Crystal & Symmetry & System & Method & Remark & Result \\
\hline
clean rutile SnO$_2$(110) surface after O → 2 F exchange at 2.3 O sites per nm² & - & removal of one surface atom as SnF4(g), 1.29 nm² surface cell & RPBE//r2SCAN+rVV10 & not checked against measurements; an upper bound; sensitive to the slab's thickness & removal energy (at the easiest site found, with any ligands taken from the surface) 3.69 eV \\
the second transition state in the aqueous cleavage of the Si-O bond of Si(CH3)(OH)2-OSiH3 (a cluster model of a low-k organosilicate) by HF2⁻ & - & 2 further explicit waters, etchant at 1 mol/L, associative path; at this point: Si-O breaks and H transfer & ωB97M-V/SMD//B3LYP-D4 & - & Si-O Wiberg bond order (bond to the leaving group) 0.35; intrinsic atomic orbital charge on the central Si 1.82 e; intrinsic atomic orbital charge on the leaving O -0.92 e \\
Al$_4$Sb$_3$As & P$\bar{4}$3m, cubic & La at the Al position, ordered alloy & HSE06 & - & distance from the La atom to its nearest neighbour, As (charge 0) 2.83 Å; displacement of the La atom from the lattice site (charge 0) 1.11 Å \\
gas-phase ion-pair formation e⁻ + TiCl3(NMe2) → TiCl2(NMe2)⁺ + Cl⁻ + e⁻ & - & - & CCSD(T)//ωB97X-D3(BJ) & not checked against measurements; some of this molecule's thresholds have a large triples correction & thermochemical threshold energy at 0 K 8.23 eV \\
HF-induced splitting of Si(GeH$_3$)$_2$(OH)-GeH$_3$ (SiGe model cluster) at its Si–Ge bond with H$_3$O⁺ as co-reactant under aqueous conditions & - & with 3 extra water molecules treated explicitly, 1 mol L⁻¹ preassembled etchant, via an associative pathway & ωB97M-V/SMD//B3LYP-D4 & this method missed its lab check; the change with temperature is unreliable; ωB97M-V's barriers for Ge and SiGe are far above those from measured etch rates & Gibbs energy barrier at 80 °C (largest rise from the reactants or any minimum reached first) 114.0 kJ/mol; log10 of the Eyring rate per bond in s⁻¹ (80 °C, 1 mol/L of preassociated etchant) -4.0 \\
SiH$_2$F(a) → SiHF(a) + H(a) on CoSi$_2$(110)-Co/Si & - & - & optB88-vdW//rev-vdW-DF2 & not checked against measurements & reaction energy (each species adsorbed separately) 0.12 eV \\
α-AlF3(11-20) & - & ligand transfer F* + Si(CH3)4 → CH3* + SiF(CH3)3, which hands CH3 to a top Al atom (originally bonded to 5 F), 1.39 nm² cell & ωB97M-V//r2SCAN+rVV10 & not checked against measurements & energy of the most strongly bound state found (relative to the separated reactants) -1.34 eV; reaction energy (from the most strongly bound state found to the separated products) 1.48 eV \\
Ga$_3$AlP$_4$ & P$\bar{4}$3m, cubic & I at the P position, ordered alloy & HSE06 & a further charge may be stable & highest stable charge 2 e; lowest stable charge 0.00 e \\
HfZrO$_4$ & Pc, monoclinic & S at the O position, polar orthorhombic phase, Hf and Zr in alternate (001) planes, charge +1, spin 1/2, on the O site with 2 Hf and 1 Zr at a mean 2.11 Å, about C1 symmetry, nucleus: Zr with 6 O at 2.03 to 2.35 Å and 1 S at 2.50 Å, 2.5 Å from the atom with the most spin & HSE06 & this charge is never the stable one; the isotropic part lacks core polarization & axial ⁹¹Zr hyperfine coupling b (A∥ = a + 2b) 0.20 MHz \\
beta-Ga$_2$O$_3$ (010) (clean surface) & - & surface O atom (bonded to 2 Ga, and to B of the adsorbate; 0.2 Å above the adsorbate-free surface's top heavy atom) beside reacted BCl3 (split into BCl2 (on Ga and O) and Cl (on Ga)), 0.73 nm⁻² coverage & r2SCAN on r2SCAN+rVV10 geometries & the surface is metastable, as it has a lower form; other products may be lower & Bader charge of O (ground state) -1.42 e; Bader charge of O (with the core hole, counting its charge) -0.87 e \\
amorphous Ga-Zn oxide (Ga:Zn = 1:1) & - & O atom (bonded to 2 Ga and 1 Zn; 3.32 Å from the defect) at an O vacancy (charge +2; the missing O was bonded to 2 Ga and 1 Zn; nearest metals Zn at 2.5 Å, Ga at 2.9 Å, Ga at 2.9 Å, Zn at 2.9 Å and Ga at 3.1 Å) & r²SCAN & such values missed their lab check; a learned potential made the glass; includes a lasting rearrangement of the glass & quadrupole coupling C_Q of ¹⁷O 4.43 MHz; field-gradient asymmetry η 0.63 \\
amorphous indium gallium zinc oxide with an atomic ratio of In:Ga:Zn = 3:2:1 & - & O atom (bonded to 2 In, 1 Ga and 1 Zn; 3.63 Å from the defect) at interstitial H (charge -1; as a hydroxyl; nearest metals In at 2.6 Å, In at 2.6 Å, Ga at 2.7 Å, In at 2.7 Å and Ga at 3.0 Å) & HSE06 on r2SCAN geometries & such values missed their lab check; a learned potential made the glass; it may ionize in a larger cell; metals trap two of the electrons, and in HSE06 such forms are almost never as stable as charge +1 & quadrupole coupling C_Q of ¹⁷O -2.65 MHz \\
Al2Sc & Fd-3m & interstitial N next to a vacancy of Sc & r2SCAN + defect scattering theory & not checked against measurements; only metastable, as the same atoms are lower as a pair & residual resistivity in the dilute limit 44.8 μΩ cm per at.% \\
amorphous indium gallium zinc oxide with an atomic ratio of In:Ga:Zn = 3:1:2 & - & Zn atom (with a share of the trapped electrons; neighbours O at 1.99, 2.03 and 2.07 Å; nearest metal Ga at 2.49 Å; 1.48 Å from the defect) at an O vacancy with one H 3.6 Å away (charge -1; as H on metal; the missing O was bonded to 3 In and 1 Ga; the metals nearest to the vacant site are Zn at 1.5 Å, Ga at 1.6 Å, In at 2.5 Å, Zn at 2.8 Å and Zn at 3.5 Å) & LAK ΔSCF on r2SCAN geometries & not checked against measurements; a learned potential made the glass; it may ionize in a larger cell; metals trap two of the electrons, and in HSE06 such forms are almost never as stable as charge +1; without the cell's charged background, about 0.2 eV higher per unit of positive charge & core-level Zn 2p binding-energy shift (relative to its element's mean in the defect-free film) -0.13 eV \\
sapphire (Al$_2$O$_3$) & - & interstitial Cu atom, defect charge +2, spin moment 1 μ$_B$, 1×10²⁰ defects per cm³, phonon-electron scattering not included & PBEsol (partly with r2SCAN force constants) + T-matrix and Boltzmann transport & the same calculation in r2SCAN missed its lab check on dopants that give free carriers; the defect's scattering is probably a little low; leaves out scattering by the defect's spin or reorientation; sensitive to a small gap between the defect's levels & lattice thermal conductivity at 300 K (perpendicular to c) 25.2 W/(m K); lattice thermal conductivity at 300 K (along c) 25.5 W/(m K) \\
outward migration of atomic hydrogen at the silicon-terminated (021) surface of ZrSi$_2$ & - & axes c < a < b, the most weakly bound atom of an adsorbed layer of 9.8 H atoms/nm² (6 per cell), with the others left on the surface, from its most stable site up to 2.58 Å deep to that on the surface & rev-vdW-DF2 & not checked against measurements & overall barrier (without zero-point energy) 0.23 eV; zero-point correction to the barrier -0.03 eV; rate prefactor (300 °C) 9.2e+12 s⁻¹ \\